Formula	Symmetry	measured	Functional	Bulk elastic modulus [GPa]
silver nickel vanadium selenide Ag2NiVSe4	P-42m	-	r2SCAN+rVV10	29
intermetallic ScNiAl5	P4/mmm	-	r²SCAN	106
intermetallic Y2ScRh3	P4/mmm	-	r²SCAN	126
intermetallic Au8In2Al	Immm	-	r²SCAN	81
Sc6MnAl2	P-62m	-	r²SCAN	67
intermetallic Sc2MnAl	P4/mmm	-	r²SCAN	72
HfZrZn	I4mm	-	r²SCAN	112
potassium iodide KI2	C2/m	-	r2SCAN+rVV10	11
intermetallic La2Pt3AgGa4	P-4m2	-	r²SCAN	118
intermetallic BaMg4Ag2Zn	R-3m	-	r²SCAN	37
iron gallium germanide Fe15GaGe4	P4/mmm	-	r²SCAN	164
Ba5 F2 N4 Ta1	Amm2	-	r²SCAN	60
C4H9ClO2S	P2_1/c	-	r2SCAN+rVV10	13
InTe	Fm-3m	bulk modulus = 69.7 GPa (6-coordinate)	r2SCAN+rVV10	50
intermetallic CaIn7	Fm-3m	-	r²SCAN	42
calcium chromium titanium oxide Ca2CrTiO6	P2_1/c	-	r2SCAN+U	193
intermetallic TiPd7	I4/mmm	-	r²SCAN	187
intermetallic Ho5NiPb3	P6_3/mcm	-	r²SCAN	65
intermetallic Hf2NbZn6	P6/mmm	-	r²SCAN	130
intermetallic Ba5InGa5	P-6m2	-	r²SCAN	27
P2 S8 Sr3	R-3c	-	r2SCAN+rVV10	32
intermetallic Sc2ZnGa2	C2/m	-	r²SCAN	89
intermetallic V5Mo2Al2	P-1	-	r²SCAN	163
iron nickel silicide FeNi9Si2	P4/mmm	-	r²SCAN	229